Computed values

Formula; Case; Theory; Remark; +1/-1 CTL referenced to the 4H-SiC VBM [eV]; Energy of the 4H-SiC CBM above the +1/-1 transition level [eV]; Trap energy E_T − E_V for the +1/-1 transition, with respect to the a-SiO2 valence band [eV]; (+1/-1) charge transition level below the CBM of amorphous SiO2 [eV]
extra hydrogen atom in an interstitial position near the SiO2/SiC(1-100) boundary (4H polytype); 5.6 Å into the 4H-SiC from interface 2, bonded to 1 C at charge +1, bonded to 4 Si at charge -1; HSE06 hybrid DFT; "one site in one model; this method missed its lab check"; 1.77; 1.37; 4.26; 3.22